Hf2Ir [I4/mmm]; GGA-PBEsol; ρ$_{0λ}$ averaged over transport directions: 12.98 10⁻¹⁶ Ω m²; (ρλ)_ab: 14.43 10⁻¹⁶ Ω m²; bulk resistivity × MFP, c direction: 10.82 10⁻¹⁶ Ω m²; ν$_{VRH}$: 0.346; longitudinal sound speed in the polycrystalline material: 3.912 km/s; transverse sound velocity v$_t$ of the polycrystalline aggregate: 1.898 km/s
Pd6CuAu2Zn3 [Cmmm]; HSE12+SOC; near-Fermi-level density of states (DOS, window half-width ≈ 0.4 eV): 0.178 states/eV per atom
Co$_4$SbAs$_3$S$_4$ [P1]; HSE06; formation energy per atom: -0.45 eV atom⁻¹
rhombohedral Sb [R$\bar{3}$m], +1.12% [1$\bar{1}$00]/[0001] shear strain; LDA; near-Fermi-level density of states (DOS, window half-width ≈ 0.2 eV): 0.067 states/eV per atom; E(ε) − E(0): 0.450 meV per atom; shearing stress: 0.424 GPa
SrGeF$_6$ [Fm$\bar{3}$m], under biaxial strain of -2.4% in the (111) plane; GGA-PBEsol; lowest optical-branch frequency at the BZ center (negative for an imaginary mode): -41.77 1/cm; average electronic part of the relative permittivity: 1.884; static refractive index n(0) averaged over directions: 1.373; refractive index difference n$_e$ − n$_o$: 0.010
AgZn2AlO4 [I-42m]; LDA; formation energy per atom: -1.90 eV atom⁻¹
Rh$_3$Ir [I4/mmm]; r2SCAN+rVV10; volume: 13.8 A^3/atom
Pb2Zn4S5Se [R3m]; r2SCAN+rVV10; volume: 24.0 A^3/atom
AlRuSc$_2$ [Fm$\bar{3}$m], constrained to the Sc$_2$RuCo lattice; SOGGA11; near-Fermi-level density of states (DOS, window half-width ≈ 0.2 eV): 0.516 states/eV per atom; average v$_F$: 4.875 10⁵ m/s; intraband plasma frequency ω$_p$ (isotropic average): 4.526 eV; ρ$_{0λ}$ averaged over transport directions: 12.03 10⁻¹⁶ Ω m²
Mn$_2$TaS$_6$ [C2/m]; r2SCAN+rVV10; lattice parameter a: 13.03 angstrom; length of lattice vector b: 3.351 angstrom; unit cell dimension c: 8.072 angstrom; theoretical density: 4.802 g/cm³; mean nearest-neighbour (NN) spacing: 2.347 angstrom; cell angle beta (conventional cell): 108.5 °
LiAgPb2I6 [R3]; GGA-PBEsol; bulk modulus B: 22 GPa
InLuYF$_7$ [Amm2]; SevenNet-0 (machine-learned potential) (remark: without LO-TO splitting); highest optical phonon frequency at Γ: 496 1/cm
ZnBe$_3$S$_3$Se [P3m1]; HSE06; lowest optical-branch frequency at the BZ center (negative for an imaginary mode): 78.35 1/cm
TlRbS [P3m1]; LDA; formation energy per atom: -0.77 eV atom⁻¹
Hg$_5$ZnLa$_2$Si$_2$ [Amm2]; GGA-PBEsol; longitudinal sound speed in the polycrystalline material: 3.475 km/s; transverse sound velocity v$_t$ of the polycrystalline aggregate: 1.854 km/s; elastic Debye temperature θ$_D$: 220.2 K
Mg$_3$BN$_3$ [P4/mmm], under uniaxial strain of +2% in the [001] direction, other dimensions fixed; r2SCANh; calculated minimum direct energy gap: 1.663 eV; E(ε) − E(0): 3.627 meV per atom; applied uniaxial stress (σ > 0 for tension): 5.689 GPa
PtSnS$_4$ [Imma], constrained to the SnPtSe$_4$ lattice; evGW0@r2SCAN; calculated E$_{gap}$: 1.97 eV
WMo$_3$O$_{12}$ [P1], under biaxial strain of +1.5% in the (001) plane; HISS+SOC; calculated minimum direct energy gap: 3.419 eV; E(ε) − E(0): 0.633 meV per atom; avg. in-plane stress (+ = tension): 0.066 GPa
MgCs$_2$H$_4$ [I4/mmm], under biaxial strain of -2.4% in the (100) plane; GLLB-SC; calculated E$_{gap}$: 6.29 eV
Mg$_2$SiGeAs$_4$ [I$\bar{4}$]; SG4; elastic Debye temperature θ$_D$: 288.0 K
AlIn$_2$Sc$_2$N$_5$ [R3m], external pressure of 8 GPa; PET-OMAD-S (machine-learned potential); volume: 10.7 A^3/atom
Ir$_2$TaMg [Pmmm]; PET-MAD-S 1.6 (machine-learned potential); G$_{VRH}$: 82.94 GPa; E$_{VRH}$: 211.8 GPa; ν$_{VRH}$: 0.277; longitudinal sound speed in the polycrystalline material: 4.140 km/s; transverse sound velocity v$_t$ of the polycrystalline aggregate: 2.301 km/s; elastic Debye temperature θ$_D$: 305.2 K
Cd3Zn4O7 [R3m]; HSE06; calculated minimum direct energy gap: 1.313 eV; orientationally averaged effective hole mass (harmonic average): 0.886 m_0
HgCuZr$_2$ [P4/mmm]; PET-OMat-S (machine-learned potential); lowest optical-branch frequency at the BZ center (negative for an imaginary mode): 80.16 1/cm
Al$_2$Li$_2$SeTe$_3$ [P3m1]; r2SCAN+rVV10; near-Fermi-level density of states (DOS, window half-width ≈ 0.2 eV): 0.877 states/eV per atom
B7P2As3Sb2 [R3m], +1.2% biaxial strain in the (11-20) plane; r²SCAN; (11$\bar{2}$0) out-of-plane strain: -0.317 %
AlAuTa [P4/nmm]; GGA-PBEsol; lowest optical-branch frequency at the BZ center (negative for an imaginary mode): 66.83 1/cm; e-ph resistivity at 300 K (I ∥ ab): 21.86 μΩ cm; phonon contribution to the c-axis resistivity at 300 K: 61.40 μΩ cm; EPC constant λ: 0.507; electron mean free path at 300 K: 4.960 nm
Mo$_2$Si$_3$C$_5$ [R3m], under biaxial strain of +2% in the (0001) plane; GGA-PBEsol; lowest optical-branch frequency at the BZ center (negative for an imaginary mode): 75.42 1/cm
GeSiC$_2$ [P$\bar{6}$m2], under uniaxial strain of +1% in the [11$\bar{2}$0] direction, other dimensions fixed; LDA (VWN); calculated minimum direct energy gap: 1.608 eV
InAgTi [P6$_3$/mmc]; GGA-PBEsol; calculated E$_{gap}$: 0.00 eV
Al3TaO7 [C2221]; r²SCAN; formation energy per atom: -2.82 eV atom⁻¹
CdRb$_2$GeSe$_4$ [I$\bar{4}$2m]; B1WC; calculated minimum direct energy gap: 2.936 eV